First-principles data

We ran GGA-PBEsol on hexagonal Ba2TlPCl2 in P-6m2 (under uniaxial strain of -0.75% in the [1-100] direction) (remark: without LO-TO splitting) and found that its highest phonon wavenumber at q = 0 (without LO–TO splitting) is 249 cm-1.